Calculated properties

Task: estimate the r2SCAN+rVV10 result for one H2O molecule on free-standing monolayer h-BN with a four-atom hole (one N and its three neighbours) whose 6 rim atoms each carry one H (in its physisorption well).
Answer: center-of-mass height h_COM measured from the sheet midplane 1.78 Å, lateral center-of-mass offset from the defect center 0.84 Å, angle between the line from the molecule's O to the mean of its H and the normal that points away from the sheet 61 degrees, atoms-in-molecules (AIM) net charge of the molecule 0.01 e, shortest interatomic distance between the molecule's oxygen and the sheet's hydrogen 2.08 Å and shortest interatomic distance between the molecule's hydrogen and the sheet's boron 2.49 Å